Computed values

Formula; Case; Method; Remark; Voronoi volume of the F solute [Å³]
RuAl(110) / TiN(111) (Ti-terminated) coincidence interface containing interstitial F; most favorable segregation site, 1 solute per 1.64 nm², supercell with 13:21 surface cells, rotation angle 11.3°, in-plane strains in TiN of 1.7% and -1.2%; r2SCAN; an idealized interface, with no sites tried inside the TiN; 10.3